Calculated properties

rev-vdW-DF2//r2SCAN+rVV10 predicts that the reaction 1/2 H2(g) → H(surface) on initially clean Rh(111) after adsorption of 8.0 H atoms per nm² (periodic surface cell, 0.75 nm² in area) (remark: r2SCAN+rVV10 missed its lab check; its electronic state is in doubt; r2SCAN+rVV10's magnetism here may be an artefact) has a cumulative average reaction energy up to this coverage, starting from zero of -0.51 eV and an average reaction energy from 5.4 per nm² to this coverage of -0.48 eV.

HSE06//r2SCAN+rVV10 gives the reaction HF(g) → HF(surface, split or whole) on fluorinated monoclinic ZrO₂(001) with a bridging F density of 7.5 nm⁻², after HF adsorption at 3.7 nm⁻² (periodic surface cell, 1.07 nm² in area) (remark: not checked against measurements) a cumulative average reaction energy up to this coverage, starting from zero of -1.31 eV and an average reaction energy from 1.9 per nm² to this coverage of -1.29 eV.

r2SCAN+rVV10 gives the reaction O(surface) + 2 HBr(g) → 2 Br(surface) + H2O(g) on initially bare wurtzite ZnO(10-10), after replacing 6.0 O per nm² by 2 Br each (1.34 nm² cell) (remark: not checked against measurements) a cumulative average reaction energy up to this coverage, starting from zero of -2.28 eV and an average reaction energy from 4.5 per nm² to this coverage of -1.49 eV.

HSE06//r2SCAN+rVV10 predicts that the reaction O(surface) + F2(g) → 2 F(surface) + 1/2 O2(g) on initially bare amorphous HfO₂ slab with 5.0 O/nm² removed and 2 F added in place of each (periodic surface cell, 1.20 nm² in area) (remark: not checked against measurements; a rebuilt layer, which a real surface needn't reach; one patch of a glass that a learned potential made) has a cumulative average reaction energy up to this coverage, starting from zero of -5.12 eV.

RPBE//r2SCAN+rVV10 predicts that the reaction HCl(g) → Cl(surface) + 1/2 H2(g) on initially clean Mo(100) after adsorption of 7.6 Cl atoms per nm² (periodic surface cell, 0.79 nm² in area) (remark: r2SCAN+rVV10 missed its lab check; r2SCAN+rVV10's magnetism here may be an artefact) has a cumulative average reaction energy up to this coverage, starting from zero of -1.67 eV.

HSE06//r2SCAN+rVV10 gives the reaction NH2(surface) + 1/2 Cl2(g) → Cl(surface) + 1/2 N2(g) + H2(g) on AlN(10-10), with one NH2 on each top Al and one H on each top N, after replacing 2.2 NH2 per nm² by Cl (periodic surface cell, 0.93 nm² in area) (remark: not checked against measurements) a cumulative average reaction energy up to this coverage, starting from zero of -0.91 eV.

HSE06//r2SCAN+rVV10 predicts that the reaction 1/2 H2(g) → H(surface) on clean p(2×2)-reconstructed Ge(100) surface with asymmetric (buckled) dimers after uptake of 4.7 H atoms/nm² (periodic surface cell, 1.28 nm² in area) (remark: r2SCAN+rVV10 missed its lab check on metals) has a cumulative average reaction energy up to this coverage, starting from zero of -0.63 eV and an average reaction energy from 3.1 per nm² to this coverage of -0.69 eV.

RPBE//r2SCAN+rVV10 gives the reaction HBr(g) → HBr(surface, split or whole) on initially bare InP(110), after adsorbing 2.0 HBr per nm² (1.47 nm² cell) (remark: r2SCAN+rVV10 missed its lab check on metals) a cumulative average reaction energy up to this coverage, starting from zero of -1.25 eV and an average reaction energy from 0.7 per nm² to this coverage of -1.29 eV.